Calculated properties

formula; symmetry; case; functional; remark; result
MgZnSe2; P-4m2, no. 115; C substitutional on Zn, chemically ordered alloy; r2SCAN+rVV10 with HSE06 band edges; -; "zero phonon line (electron capture at charge +1) 1.55 eV; relaxation energy (electron capture at charge +1) 0.82 eV; mean phonon energy (electron capture at charge +1) 30 meV; lower bound on the Huang Rhys factor (electron capture at charge +1) 27.0; classical barrier to nonradiative capture (electron capture at charge +1) 0.16 eV; emission width at 300 K (electron capture at charge +1) 0.51 eV"
SiO2/4H-SiC (polar faces, model 3); -; "C atom (bonded to 3 Si at 1.87 to 2.00 Å and 1 P at 1.90 Å; bonded to the added P; 1.3 Å into the 4H-SiC from the interface at the Si face (0001) of 4H-SiC) at a Si dangling bond (backed by three C) with P in place of the Si (charge 0; 0.5 Å into the 4H-SiC from the interface at the Si face (0001) of 4H-SiC) in a stack"; HSE06 ΔSCF; "atoms' shifts narrowly missed their lab check; one small model of the interface"; core-level C 1s binding-energy shift (relative to the same atom without the defect) 0.33 eV
InAlP2; P-4m2; Ta on Al's site; HSE; -; "distance from the Ta atom to its nearest neighbour, P (charge +2) 2.40 Å; displacement of the Ta atom from the lattice site (charge +2) 0.01 Å; distance from the Ta atom to its nearest neighbour, P (charge +1) 2.43 Å; displacement of the Ta atom from the lattice site (charge +1) 0.00 Å; distance from the Ta atom to its nearest neighbour, P (charge 0) 2.45 Å; displacement of the Ta atom from the lattice site (charge 0) 0.00 Å"
stibnite Sb2S3; Pnma; In on Sb's site, on the 4c site with 5 S neighbours at a mean 2.70 Å; r2SCAN+rVV10 with HSE06 band edges; -; "transition level above valence band (0/-2) 1.46 eV; transition level below conduction band (0/-2) 0.37 eV"
amorphous In-Ga oxide (In:Ga = 1:5); -; "O atom (bonded to 4 Ga; to 3 Ga without the defect; 3.40 Å from the defect) at an O vacancy holding one H (charge +1; as H on metal; the missing O was bonded to 3 Ga; nearest metals Ga at 1.8 Å, Ga at 2.0 Å, Ga at 2.1 Å, Ga at 3.1 Å and Ga at 3.6 Å)"; LAK on r2SCAN geometries; "such values missed their lab check; a learned potential made the glass"; quadrupole coupling C_Q of ¹⁷O -2.17 MHz
bare Ru(0001); -; "band of the bend of CH bonded to two C and two Ru (the 3rd highest in wavenumber of 3 such; 2 modes per cell) at the reacting site after the step RuCp2 → C10H9Ru* + H* (RuCp2 dissociates at a C-H bond of a ring), 1.0 nm² cell"; r2SCAN+rVV10; "not checked against measurements; the product may have lower forms"; infrared intensity (per cell, field normal to the surface) 9.5 km/mol
bare tetragonal W2N(001), of the β-Mo2N type; -; ordered monolayer of the thiol C10H5F17S (R-SH → RS* + ½ H2, R = 1H,1H,2H,2H-perfluorodecyl), 2.18 molecules per nm², 2 per cell; r2SCAN+rVV10 on rev-vdW-DF2 geometries; "this kind of calculation missed its lab check; such changes were mostly too negative"; change in work function on coating -0.42 eV
wurtzite aluminum nitride; -; Ge–Hf defect pair (Ge_Al–Hf_Al), charge +1, spin 1/2, about C1 symmetry, nucleus: Ge with 4 N at 1.91 to 1.94 Å, part of the defect and with the most spin; r2SCAN on HSE06 geometries; "this charge is never the stable one; the isotropic part lacks core polarization"; "isotropic ⁷³Ge hyperfine coupling a -133 MHz; axial ⁷³Ge hyperfine coupling b (A∥ = a + 2b) -9.13 MHz"